With r²SCAN, we obtain for filled skutterudite NdPt$_{4}$Ge$_{12}$ a Drude plasma frequency of 3.64 eV, a root-mean-square Fermi velocity of 4.14 ×10⁵ m/s and a figure of merit ρ$_{0λ}$ of 17.5 ×10⁻¹⁶ Ω m².
Calculations on Ni$_{4}$Rh$_{3}$Ir$_{4}$ (Immm) with r²SCAN yield a Drude plasma frequency of 4.26 eV, a root-mean-square Fermi velocity of 2.88 ×10⁵ m/s, a figure of merit ρ$_{0λ}$ of 8.86 ×10⁻¹⁶ Ω m², a plasma frequency along the direction where it is lowest of 2.67 eV, a largest principal value of ω$_{p}$ of 5.43 eV and a ρ × λ (best axis) of 5.93 ×10⁻¹⁶ Ω m².
Calculations on Sb16S3 (R-3m) with r2SCAN+rVV10 yield a Drude plasma frequency of 1.64 eV, a root-mean-square Fermi velocity of 5.08 ×10⁵ m/s, a figure of merit ρ$_{0λ}$ of 103 ×10⁻¹⁶ Ω m², a plasma frequency along the direction where it is lowest of 1.14 eV, a largest principal value of ω$_{p}$ of 1.84 eV and a ρ × λ (best axis) of 83.1 ×10⁻¹⁶ Ω m².
Calculations on MnNi$_{2}$Rh (I$\bar{4}$m2) with r²SCAN yield a Drude plasma frequency of 3.50 eV, a root-mean-square Fermi velocity of 2.36 ×10⁵ m/s, a figure of merit ρ$_{0λ}$ of 10.6 ×10⁻¹⁶ Ω m², a plasma frequency along the direction where it is lowest of 3.26 eV, a largest principal value of ω$_{p}$ of 3.61 eV and a ρ × λ (best axis) of 10.2 ×10⁻¹⁶ Ω m².
Calculations on ZrPt5Si (P4/mmm) with r²SCAN yield a Drude plasma frequency of 3.12 eV, a root-mean-square Fermi velocity of 5.66 ×10⁵ m/s, a figure of merit ρ$_{0λ}$ of 36.0 ×10⁻¹⁶ Ω m², a plasma frequency along the direction where it is lowest of 3.05 eV, a largest principal value of ω$_{p}$ of 3.25 eV and a ρ × λ (best axis) of 29.1 ×10⁻¹⁶ Ω m².
With r²SCAN, we obtain for CaTi$_{2}$Ir$_{3}$ (P4/mmm) a Drude plasma frequency of 3.80 eV, a root-mean-square Fermi velocity of 4.34 ×10⁵ m/s, a figure of merit ρ$_{0λ}$ of 16.0 ×10⁻¹⁶ Ω m², a plasma frequency along the direction where it is lowest of 3.21 eV, a largest principal value of ω$_{p}$ of 4.76 eV and a ρ × λ (best axis) of 9.21 ×10⁻¹⁶ Ω m².
Calculations on Mg4Au5Sb (P4/mmm) with r²SCAN yield a Drude plasma frequency of 6.26 eV, a root-mean-square Fermi velocity of 10.2 ×10⁵ m/s, a figure of merit ρ$_{0λ}$ of 13.4 ×10⁻¹⁶ Ω m², a plasma frequency along the direction where it is lowest of 4.99 eV, a largest principal value of ω$_{p}$ of 6.80 eV and a ρ × λ (best axis) of 11.5 ×10⁻¹⁶ Ω m².
Calculations on Hf6ZnSn2 (P-62m) with r²SCAN yield a Drude plasma frequency of 3.15 eV, a root-mean-square Fermi velocity of 3.41 ×10⁵ m/s, a figure of merit ρ$_{0λ}$ of 17.5 ×10⁻¹⁶ Ω m², a plasma frequency along the direction where it is lowest of 1.90 eV, a largest principal value of ω$_{p}$ of 4.75 eV and a ρ × λ (best axis) of 7.76 ×10⁻¹⁶ Ω m².
Calculations on LaPd$_{2}$Sn$_{2}$ (P4/nmm) with r²SCAN yield a Drude plasma frequency of 4.60 eV, a root-mean-square Fermi velocity of 5.83 ×10⁵ m/s, a figure of merit ρ$_{0λ}$ of 14.3 ×10⁻¹⁶ Ω m², a plasma frequency along the direction where it is lowest of 3.53 eV, a largest principal value of ω$_{p}$ of 5.06 eV and a ρ × λ (best axis) of 11.9 ×10⁻¹⁶ Ω m².
Calculations on Sc6AuZn5 (Cmmm) with r²SCAN yield a Drude plasma frequency of 3.53 eV, a root-mean-square Fermi velocity of 3.61 ×10⁵ m/s, a figure of merit ρ$_{0λ}$ of 15.1 ×10⁻¹⁶ Ω m², a plasma frequency along the direction where it is lowest of 2.86 eV, a largest principal value of ω$_{p}$ of 4.07 eV and a ρ × λ (best axis) of 11.5 ×10⁻¹⁶ Ω m².
Calculations on Mo2Mn4Zn3C3 (C2/c) with r²SCAN yield a Drude plasma frequency of 0.82 eV, a root-mean-square Fermi velocity of 1.81 ×10⁵ m/s, a figure of merit ρ$_{0λ}$ of 149 ×10⁻¹⁶ Ω m², a plasma frequency along the direction where it is lowest of 0.57 eV, a largest principal value of ω$_{p}$ of 0.97 eV and a ρ × λ (best axis) of 114 ×10⁻¹⁶ Ω m².
Calculations on FeCo2AuN (P4/mmm) with r²SCAN yield a Drude plasma frequency of 3.65 eV, a root-mean-square Fermi velocity of 3.23 ×10⁵ m/s, a figure of merit ρ$_{0λ}$ of 14.0 ×10⁻¹⁶ Ω m², a plasma frequency along the direction where it is lowest of 3.47 eV, a largest principal value of ω$_{p}$ of 3.99 eV and a ρ × λ (best axis) of 10.5 ×10⁻¹⁶ Ω m².
With r²SCAN, we obtain for Y5Ir4Zn (P4/mmm) a Drude plasma frequency of 3.61 eV, a root-mean-square Fermi velocity of 5.48 ×10⁵ m/s, a figure of merit ρ$_{0λ}$ of 23.4 ×10⁻¹⁶ Ω m², a plasma frequency along the direction where it is lowest of 2.94 eV, a largest principal value of ω$_{p}$ of 3.90 eV and a ρ × λ (best axis) of 19.7 ×10⁻¹⁶ Ω m².
Calculations on Pd$_{8}$GeBi$_{2}$ (Immm) with r²SCAN yield a Drude plasma frequency of 4.46 eV, a root-mean-square Fermi velocity of 5.68 ×10⁵ m/s, a figure of merit ρ$_{0λ}$ of 14.7 ×10⁻¹⁶ Ω m², a plasma frequency along the direction where it is lowest of 3.52 eV, a largest principal value of ω$_{p}$ of 5.37 eV and a ρ × λ (best axis) of 10.4 ×10⁻¹⁶ Ω m².
Calculations on Sb$_{2}$Te (Cmcm) with r2SCAN+rVV10 yield a Drude plasma frequency of 7.64 eV, a root-mean-square Fermi velocity of 11.7 ×10⁵ m/s, a figure of merit ρ$_{0λ}$ of 10.3 ×10⁻¹⁶ Ω m², a plasma frequency along the direction where it is lowest of 6.59 eV, a largest principal value of ω$_{p}$ of 8.54 eV and a ρ × λ (best axis) of 8.40 ×10⁻¹⁶ Ω m².
With r²SCAN, we obtain for SrCa2Pd7Pt2 (R-3m) a Drude plasma frequency of 2.98 eV, a root-mean-square Fermi velocity of 2.77 ×10⁵ m/s, a figure of merit ρ$_{0λ}$ of 18.3 ×10⁻¹⁶ Ω m², a plasma frequency along the direction where it is lowest of 2.79 eV, a largest principal value of ω$_{p}$ of 3.06 eV and a ρ × λ (best axis) of 17.3 ×10⁻¹⁶ Ω m².
With r²SCAN, we obtain for MgZn$_{6}$Ga$_{6}$ (P6/mmm) a Drude plasma frequency of 7.01 eV, a root-mean-square Fermi velocity of 10.4 ×10⁵ m/s, a figure of merit ρ$_{0λ}$ of 11.3 ×10⁻¹⁶ Ω m², a plasma frequency along the direction where it is lowest of 6.85 eV, a largest principal value of ω$_{p}$ of 7.32 eV and a ρ × λ (best axis) of 10.7 ×10⁻¹⁶ Ω m².
With r²SCAN, we obtain for LaNiPt$_{2}$ (R$\bar{3}$m) a Drude plasma frequency of 2.79 eV, a root-mean-square Fermi velocity of 3.07 ×10⁵ m/s, a figure of merit ρ$_{0λ}$ of 20.8 ×10⁻¹⁶ Ω m², a plasma frequency along the direction where it is lowest of 2.66 eV, a largest principal value of ω$_{p}$ of 2.85 eV and a ρ × λ (best axis) of 20.7 ×10⁻¹⁶ Ω m².
Calculations on Sc$_{3}$Pd$_{2}$ (P4/mmm) with r²SCAN yield a Drude plasma frequency of 3.97 eV, a root-mean-square Fermi velocity of 4.18 ×10⁵ m/s, a figure of merit ρ$_{0λ}$ of 14.8 ×10⁻¹⁶ Ω m², a plasma frequency along the direction where it is lowest of 1.09 eV, a largest principal value of ω$_{p}$ of 4.79 eV and a ρ × λ (best axis) of 10.3 ×10⁻¹⁶ Ω m².
With r²SCAN, we obtain for TaW$_{5}$Mo$_{2}$ (Pbam) a Drude plasma frequency of 6.41 eV, a root-mean-square Fermi velocity of 8.18 ×10⁵ m/s, a figure of merit ρ$_{0λ}$ of 10.6 ×10⁻¹⁶ Ω m², a plasma frequency along the direction where it is lowest of 6.27 eV, a largest principal value of ω$_{p}$ of 6.51 eV and a ρ × λ (best axis) of 10.4 ×10⁻¹⁶ Ω m².
Calculations on FeCo14Ge (P4/mmm) with r²SCAN yield a Drude plasma frequency of 4.62 eV, a root-mean-square Fermi velocity of 3.67 ×10⁵ m/s, a figure of merit ρ$_{0λ}$ of 11.8 ×10⁻¹⁶ Ω m², a plasma frequency along the direction where it is lowest of 4.56 eV, a largest principal value of ω$_{p}$ of 4.73 eV and a ρ × λ (best axis) of 11.0 ×10⁻¹⁶ Ω m².
Calculations on K$_{5}$Cd$_{3}$F$_{12}$ (P$\bar{6}$2m) with r²SCAN yield a Drude plasma frequency of 0.42 eV, a root-mean-square Fermi velocity of 0.43 ×10⁵ m/s, a figure of merit ρ$_{0λ}$ of 132 ×10⁻¹⁶ Ω m², a plasma frequency along the direction where it is lowest of 0.22 eV, a largest principal value of ω$_{p}$ of 0.66 eV and a ρ × λ (best axis) of 60.3 ×10⁻¹⁶ Ω m².
Calculations on Ca$_{2}$Pt$_{4}$GeAs$_{3}$ (P$\bar{4}$m2) with r²SCAN yield a Drude plasma frequency of 4.20 eV, a root-mean-square Fermi velocity of 4.68 ×10⁵ m/s, a figure of merit ρ$_{0λ}$ of 14.4 ×10⁻¹⁶ Ω m², a plasma frequency along the direction where it is lowest of 3.57 eV, a largest principal value of ω$_{p}$ of 4.48 eV and a ρ × λ (best axis) of 12.8 ×10⁻¹⁶ Ω m².
Calculations on ScRuIn$_{3}$ (Pm$\bar{3}$m) with r²SCAN yield a Drude plasma frequency of 2.96 eV, a root-mean-square Fermi velocity of 5.01 ×10⁵ m/s and a figure of merit ρ$_{0λ}$ of 30.3 ×10⁻¹⁶ Ω m².
Calculations on Y$_{3}$Ir$_{9}$Sn$_{3}$Si$_{2}$ (P$\bar{6}$2m) with r²SCAN yield a Drude plasma frequency of 3.14 eV, a root-mean-square Fermi velocity of 4.81 ×10⁵ m/s, a figure of merit ρ$_{0λ}$ of 26.3 ×10⁻¹⁶ Ω m², a plasma frequency along the direction where it is lowest of 1.95 eV, a largest principal value of ω$_{p}$ of 4.68 eV and a ρ × λ (best axis) of 13.4 ×10⁻¹⁶ Ω m².
With r²SCAN, we obtain for U$_{2}$Co$_{3}$Ge (P6$_{3}$/mmc) a Drude plasma frequency of 2.78 eV, a root-mean-square Fermi velocity of 2.18 ×10⁵ m/s, a figure of merit ρ$_{0λ}$ of 16.6 ×10⁻¹⁶ Ω m², a plasma frequency along the direction where it is lowest of 2.04 eV, a largest principal value of ω$_{p}$ of 3.85 eV and a ρ × λ (best axis) of 10.6 ×10⁻¹⁶ Ω m².
With r²SCAN, we obtain for HfCu$_{4}$Zn$_{4}$ (I4/mmm) a Drude plasma frequency of 5.49 eV, a root-mean-square Fermi velocity of 7.34 ×10⁵ m/s, a figure of merit ρ$_{0λ}$ of 12.5 ×10⁻¹⁶ Ω m², a plasma frequency along the direction where it is lowest of 4.27 eV, a largest principal value of ω$_{p}$ of 7.34 eV and a ρ × λ (best axis) of 7.59 ×10⁻¹⁶ Ω m².
Calculations on ScHfB$_{4}$ (Immm) with r²SCAN yield a Drude plasma frequency of 5.33 eV, a root-mean-square Fermi velocity of 7.62 ×10⁵ m/s, a figure of merit ρ$_{0λ}$ of 13.5 ×10⁻¹⁶ Ω m², a plasma frequency along the direction where it is lowest of 5.08 eV, a largest principal value of ω$_{p}$ of 5.51 eV and a ρ × λ (best axis) of 12.9 ×10⁻¹⁶ Ω m².
Calculations on Au$_{6}$SiBi$_{2}$ (Fm$\bar{3}$m) with r²SCAN yield a Drude plasma frequency of 6.94 eV, a root-mean-square Fermi velocity of 9.99 ×10⁵ m/s and a figure of merit ρ$_{0λ}$ of 10.4 ×10⁻¹⁶ Ω m².
Calculations on InNb$_{2}$S$_{4}$ (Imm2) with r²SCAN yield a Drude plasma frequency of 2.24 eV, a root-mean-square Fermi velocity of 3.47 ×10⁵ m/s, a figure of merit ρ$_{0λ}$ of 34.9 ×10⁻¹⁶ Ω m², a plasma frequency along the direction where it is lowest of 0.32 eV, a largest principal value of ω$_{p}$ of 2.88 eV and a ρ × λ (best axis) of 21.2 ×10⁻¹⁶ Ω m².
With r²SCAN, we obtain for Mg$_{3}$InGa$_{8}$ (P3m1) a Drude plasma frequency of 6.87 eV, a root-mean-square Fermi velocity of 9.76 ×10⁵ m/s, a figure of merit ρ$_{0λ}$ of 10.7 ×10⁻¹⁶ Ω m², a plasma frequency along the direction where it is lowest of 4.76 eV, a largest principal value of ω$_{p}$ of 7.71 eV and a ρ × λ (best axis) of 8.75 ×10⁻¹⁶ Ω m².
Calculations on Zr6MoCo5 (Cmmm) with r²SCAN yield a Drude plasma frequency of 3.80 eV, a root-mean-square Fermi velocity of 3.91 ×10⁵ m/s, a figure of merit ρ$_{0λ}$ of 14.8 ×10⁻¹⁶ Ω m², a plasma frequency along the direction where it is lowest of 3.66 eV, a largest principal value of ω$_{p}$ of 3.89 eV and a ρ × λ (best axis) of 14.6 ×10⁻¹⁶ Ω m².